Computed values

According to r2SCAN+rVV10//rev-vdW-DF2, the fragmentation of adsorbed SiI$_{3}$OH into SiI$_{3}$ and OH adspecies on Si-terminated Mo$_{5}$Si$_{3}$(110) (remark: the same calculation in rev-vdW-DF2 missed its lab check; the path may rise further; only an estimate, as no saddle converged) has a transition-state energy referenced to the vapor-phase reactant of -0.78 eV.
According to r2SCAN ΔSCF, Re on Mo's site next to a vacancy of S in 2H-MoS2 (space group P63/mmc) (2H polytype, at the measured lattice, charge +1, atom: S with 1 Re at 2.37 Å and 2 Mo at 2.40 to 2.41 Å, 2.4 Å from the defect) (remark: such values missed their lab check, which had only other elements; less sure, as charge may have moved towards the hole) has a S 2p XPS chemical shift relative to the defect-free host of 0.66 eV and a core-hole screening component of the sulfur 2p XPS chemical shift vs. the defect-free crystal of -0.05 eV.